{"compound": "orthorhombic GeSi3W2", "space_group": "#38", "system": "neutral silicon monovacancy (VSi) (next to 3 Ge, 2 Si and 5 W), 36-atom cell", "method": "PBE", "mean outward displacement of first-shell atoms from the defect site [Å]": -0.035, "maximum change in position of a host atom [Å]": 0.198}
{"compound": "tetragonal As2BaZn2", "system": "neutral zinc on the arsenic site (ZnAs), 25-atom cell", "method": "PBEsol", "mean outward displacement of first-shell atoms from the defect site [Å]": -0.196, "maximum change in position of a host atom [Å]": 0.324}
{"compound": "orthorhombic O6Pb2SnTi", "space_group": "#38", "system": "neutral oxygen monovacancy (VO) (next to 2 Ti), 30-atom cell", "method": "PBE", "mean outward displacement of first-shell atoms from the defect site [Å]": 0.155, "maximum change in position of a host atom [Å]": 0.322}
{"compound": "trigonal AlIn2Sb3", "space_group": "#156", "system": "neutral aluminum monovacancy (VAl), 24-atom cell", "method": "r²SCAN", "mean outward displacement of first-shell atoms from the defect site [Å]": -0.235, "maximum change in position of a host atom [Å]": 0.580}
{"compound": "tetragonal AsNa2PRe2", "space_group": "#99", "system": "neutral arsenic monovacancy (VAs), under +3% of biaxial strain in the (001) plane, 24-atom cell", "method": "PBE", "mean outward displacement of first-shell atoms from the defect site [Å]": -0.276, "maximum change in position of a host atom [Å]": 0.511}
{"compound": "orthorhombic F4MgZn", "space_group": "#65", "system": "neutral magnesium monovacancy (VMg), 24-atom cell", "method": "LDA", "mean outward displacement of first-shell atoms from the defect site [Å]": 0.128, "maximum change in position of a host atom [Å]": 0.159}
{"compound": "GaAl4P5", "space_group": "Cm", "system": "neutral P vacancy (site 2 of 5), 30-atom cell", "method": "PBEsol", "mean outward displacement of first-shell atoms from the defect site [Å]": -0.224, "maximum change in position of a host atom [Å]": 0.371}
{"compound": "tetragonal Pb2Rh", "space_group": "#140", "system": "neutral rhodium monovacancy (VRh), 24-atom cell", "method": "PBE", "mean outward displacement of first-shell atoms from the defect site [Å]": 0.012, "maximum change in position of a host atom [Å]": 0.050}
{"compound": "NbMo3S8", "space_group": "Pmm2", "system": "neutral Nb-on-Mo antisite (site 3 of 3), 24-atom cell", "method": "PBE+D3(BJ)", "mean outward displacement of first-shell atoms from the defect site [Å]": 0.030, "maximum change in position of a host atom [Å]": 0.033}
{"compound": "ScGe2SbTe5", "space_group": "P3m1", "system": "neutral Sb-on-Sc antisite, 36-atom cell", "method": "r2SCAN+rVV10", "mean outward displacement of first-shell atoms from the defect site [Å]": 0.097, "maximum change in position of a host atom [Å]": 0.283}
{"compound": "triclinic NbS3SeW", "space_group": "#1", "system": "neutral niobium on the tungsten site (NbW) (next to 3 S and 3 Se), 24-atom cell", "method": "r2SCAN+D3(BJ)", "mean outward displacement of first-shell atoms from the defect site [Å]": 0.039, "maximum change in position of a host atom [Å]": 0.074}
{"compound": "orthorhombic Al2TaTi", "space_group": "#47", "system": "neutral aluminum on the tantalum site (AlTa), 32-atom cell", "method": "PBEsol", "mean outward displacement of first-shell atoms from the defect site [Å]": -0.015, "maximum change in position of a host atom [Å]": 0.072}
{"compound": "rhombohedral AlInSb2", "space_group": "#160", "system": "neutral antimony on the aluminum site (SbAl), 28-atom cell", "method": "PBE", "mean outward displacement of first-shell atoms from the defect site [Å]": 0.241, "maximum change in position of a host atom [Å]": 0.297}
{"compound": "ZnSe", "space_group": "I-4m2", "system": "neutral Zn vacancy, under -1% of biaxial strain in the (001) plane, 32-atom cell", "method": "PBE", "mean outward displacement of first-shell atoms from the defect site [Å]": -0.126, "maximum change in position of a host atom [Å]": 0.128}
{"compound": "rhombohedral Al2GaInSe6", "space_group": "#146", "system": "neutral gallium on the aluminum site (GaAl) (site 2 of 2), 40-atom cell", "method": "PBE", "mean outward displacement of first-shell atoms from the defect site [Å]": 0.036, "maximum change in position of a host atom [Å]": 0.047}
{"compound": "2H-molybdenum disulfide", "system": "neutral molybdenum monovacancy (VMo), under +1.5% of biaxial strain in the (0001) plane, 24-atom cell", "method": "PBE+D3(BJ)", "mean outward displacement of first-shell atoms from the defect site [Å]": 0.006, "maximum change in position of a host atom [Å]": 0.041}